Task: estimate the r2SCAN shifted to the HSE06 gap + spin-orbit coupling result for Zr2Ni2InSb (space group Pm, #6).
Answer: index of refraction at 589 nm along a principal axis tilted 14° from a 4.41, index of refraction for b-polarized light (589 nm) 4.62 and refractive index n for 589 nm light polarised at 33° to the c axis 4.59

Task: estimate the r2SCAN shifted to the HSE06 gap + spin-orbit coupling result for Rb6PbCl8 (space group R-3, #148).
Answer: refractive index at 589 nm (E ⊥ c) 1.71 and refractive index n_c at 589 nm 1.70

Q: What does r2SCAN shifted to the HSE06 gap give for α-YbH2?
A: The refractive index along the a axis at 589 nm is 3.89, the index of refraction for b-polarized light (589 nm) is 3.88 and the refractive index n_c at 589 nm is 4.15.

Task: estimate the r2SCAN+U shifted to the HSE06 gap result for CaBiNiO5 (space group P2_1/c, #14).
Answer: n(589 nm) for E ⊥ bc 2.09, refractive index n_c at 589 nm 2.20 and index of refraction for b-polarized light (589 nm) 2.29